With r²SCAN+rVV10 with HSE06 band edges, we obtain for F-43m TaRuSb(110)/F-43m BP(110) a valence band offset of TaRuSb with respect to BP of -0.07 eV and a conduction band offset of TaRuSb with respect to BP of -0.78 eV. Calculations on P3_121 GeO2(10-11)/P4_2/mnm TiO2(100) with r²SCAN+rVV10 with HSE06 band edges yield a valence band offset of GeO2 with respect to TiO2 of -1.35 eV and a conduction band offset of GeO2 with respect to TiO2 of 0.71 eV. Calculations on Fm-3m CeO2(111)/C2/c Bi2Ti4O11(201) with r²SCAN+rVV10 with HSE06 band edges yield a valence band offset of CeO2 with respect to Bi2Ti4O11 of 0.06 eV and a conduction band offset of CeO2 with respect to Bi2Ti4O11 of -0.01 eV. With r²SCAN+rVV10 with HSE06 band edges, we obtain for Pm-3m LaAlO3(100)/P4/nmm SnO(001) a valence band offset of LaAlO3 with respect to SnO of -3.23 eV and a conduction band offset of LaAlO3 with respect to SnO of 1.40 eV. With r²SCAN+rVV10 with HSE06 band edges, we obtain for I-4 Cu2ZnSnSe4(100)/Fm-3m KI(100) a valence band offset of Cu2ZnSnSe4 with respect to KI of 0.05 eV and a conduction band offset of Cu2ZnSnSe4 with respect to KI of -3.90 eV. Calculations on Pnma Sr2Sn(001)/P4_2/mnm MnO2(101) with r²SCAN+rVV10 with HSE06 band edges yield a valence band offset of Sr2Sn with respect to MnO2 of 1.66 eV and a conduction band offset of Sr2Sn with respect to MnO2 of 0.42 eV. Calculations on I-42d ZnSiAs2(100)/F-43m AlP(100), lattice match 2 with HSE06 (remark: not checked against measurements) yield a valence band offset of ZnSiAs2 with respect to AlP of 0.92 eV and a conduction band offset of ZnSiAs2 with respect to AlP of 0.35 eV. Calculations on F-43m ScPdSb(100)/P4_2/ncm AuBr(001) with r²SCAN+rVV10 with HSE06 band edges yield a valence band offset of ScPdSb with respect to AuBr of 1.90 eV and a conduction band offset of ScPdSb with respect to AuBr of -0.20 eV. Calculations on Pnma NdRhO3(100) on Pbca HfO2(010) with r²SCAN+rVV10 with HSE06 band edges (remark: 4f levels left out) yield a valence band offset of NdRhO3 with respect to HfO2 of 2.05 eV and a conduction band offset of NdRhO3 with respect to HfO2 of -1.70 eV. Calculations on I-42d AgInS2(101) on I-42d ZnSiAs2(101), fit 2 with HSE06 (remark: this method missed its lab check) yield a valence band offset of AgInS2 with respect to ZnSiAs2 of -0.13 eV and a conduction band offset of AgInS2 with respect to ZnSiAs2 of -0.37 eV. Calculations on R-3 MnTiO3(10-14)/R-3c LaAlO3(11-20) with r²SCAN+rVV10 with HSE06 band edges yield a valence band offset of MnTiO3 with respect to LaAlO3 of 1.10 eV and a conduction band offset of MnTiO3 with respect to LaAlO3 of -0.79 eV. Calculations on R3m MoS2(0001) on I4/mmm Ca4As2O(001) with r²SCAN+rVV10 with HSE06 band edges yield a valence band offset of MoS2 with respect to Ca4As2O of -0.76 eV and a conduction band offset of MoS2 with respect to Ca4As2O of -1.21 eV. Calculations on R-3m Sr2NI(10-14)/R-3m RbHoSe2(10-14) with r²SCAN+rVV10 with HSE06 band edges (remark: 4f levels left out) yield a valence band offset of Sr2NI with respect to RbHoSe2 of -1.01 eV and a conduction band offset of Sr2NI with respect to RbHoSe2 of -0.78 eV. With r²SCAN+rVV10 with HSE06 band edges, we obtain for Ia-3 La2O3(110)/Fm-3m GeTe(110) a valence band offset of La2O3 with respect to GeTe of -3.32 eV and a conduction band offset of La2O3 with respect to GeTe of 1.31 eV. Calculations on Pnma Rb2ZnCl4(001) on F-43m SiGe(110) with r²SCAN+rVV10 with HSE06 band edges yield a valence band offset of Rb2ZnCl4 with respect to SiGe of -4.20 eV and a conduction band offset of Rb2ZnCl4 with respect to SiGe of 0.76 eV. With r²SCAN+rVV10 with HSE06 band edges, we obtain for P-42_1m BaS3(101)/R-3m KTbS2(0001) (remark: 4f levels left out) a valence band offset of BaS3 with respect to KTbS2 of 0.34 eV and a conduction band offset of BaS3 with respect to KTbS2 of -0.35 eV. Calculations on P6_3mc CdS(11-20)/I4/mmm Ca4P2O(001) with r²SCAN+rVV10 with HSE06 band edges yield a valence band offset of CdS with respect to Ca4P2O of -1.00 eV and a conduction band offset of CdS with respect to Ca4P2O of -0.84 eV. Calculations on F-43m GaSb(111)A/Pnma BaBr2(001) with r²SCAN+rVV10 with HSE06 band edges yield a valence band offset of GaSb with respect to BaBr2 of 3.18 eV and a conduction band offset of GaSb with respect to BaBr2 of -1.40 eV. Calculations on I-42m NiSi3P4(102)/P-31m BaSb2O6(10-11) with r²SCAN+rVV10 with HSE06 band edges yield a valence band offset of NiSi3P4 with respect to BaSb2O6 of 3.17 eV and a conduction band offset of NiSi3P4 with respect to BaSb2O6 of -0.79 eV. With r²SCAN+rVV10 with HSE06 band edges, we obtain for Immm K2PtS2(011)/Fm-3m SrF2(111) a valence band offset of K2PtS2 with respect to SrF2 of 5.22 eV and a conduction band offset of K2PtS2 with respect to SrF2 of -1.44 eV. With r²SCAN+rVV10 with HSE06 band edges, we obtain for P4_2/nmc ZrO2(101)/Cmcm Al2TiO5(010) a valence band offset of ZrO2 with respect to Al2TiO5 of -0.01 eV and a conduction band offset of ZrO2 with respect to Al2TiO5 of 0.96 eV. With r²SCAN+rVV10 with HSE06 band edges, we obtain for Pbam Ca2SnO4(010)/I-42d AgAlTe2(103) a valence band offset of Ca2SnO4 with respect to AgAlTe2 of -2.65 eV and a conduction band offset of Ca2SnO4 with respect to AgAlTe2 of -0.13 eV. With r²SCAN+rVV10, we obtain for I-42d AgInS2(110) on I-42d MgGeAs2(110) (remark: not checked against measurements) a valence band offset of AgInS2 with respect to MgGeAs2 of -0.40 eV and a conduction band offset of AgInS2 with respect to MgGeAs2 of -0.83 eV. With r²SCAN+rVV10 with HSE06 band edges, we obtain for R-3m SrCN2(01-12)/R-3c LaAlO3(10-14) a valence band offset of SrCN2 with respect to LaAlO3 of 0.28 eV and a conduction band offset of SrCN2 with respect to LaAlO3 of -0.56 eV. With r²SCAN+rVV10 with HSE06 band edges, we obtain for P-4m2 AlInAs2(100) [zincblende (110)]/Aea2 Si2CN4(100) a valence band offset of AlInAs2 with respect to Si2CN4 of 1.31 eV and a conduction band offset of AlInAs2 with respect to Si2CN4 of -3.06 eV. Calculations on C2/m Zn2V2O7(021) on F-43m AlP(110) with r²SCAN+rVV10 with HSE06 band edges yield a valence band offset of Zn2V2O7 with respect to AlP of -1.43 eV and a conduction band offset of Zn2V2O7 with respect to AlP of -0.25 eV. Calculations on P2_1/c Ba3As14(010)/I4/mmm CaO2(001) with r²SCAN+rVV10 with HSE06 band edges yield a valence band offset of Ba3As14 with respect to CaO2 of 2.36 eV and a conduction band offset of Ba3As14 with respect to CaO2 of -0.99 eV. With r²SCAN+rVV10 with HSE06 band edges, we obtain for F-43m AlSb(110)/R-3m RbHoS2(10-14) (remark: 4f levels left out) a valence band offset of AlSb with respect to RbHoS2 of 1.60 eV and a conduction band offset of AlSb with respect to RbHoS2 of 0.00 eV. With r²SCAN+rVV10 with HSE06 band edges, we obtain for R-3m KLuS2(0001)/P3_221 CaIr2P2(0001) a valence band offset of KLuS2 with respect to CaIr2P2 of -0.10 eV and a conduction band offset of KLuS2 with respect to CaIr2P2 of 2.51 eV. Calculations on Pnnm Bi2O2S(011)/P4mm PbTiO3(100) with r²SCAN+rVV10 with HSE06 band edges yield a valence band offset of Bi2O2S with respect to PbTiO3 of 0.19 eV. Calculations on C2/m As2Te3(001)/R-3m SnSb2Te4(0001) with r²SCAN+rVV10 with HSE06 band edges yield a valence band offset of As2Te3 with respect to SnSb2Te4 of 0.03 eV and a conduction band offset of As2Te3 with respect to SnSb2Te4 of 0.48 eV. With r²SCAN+rVV10 with HSE06 band edges, we obtain for P6_3/mmc K3P(0001)/P6_3/mmc SrIn2P2(0001) a valence band offset of K3P with respect to SrIn2P2 of -0.39 eV and a conduction band offset of K3P with respect to SrIn2P2 of -0.52 eV.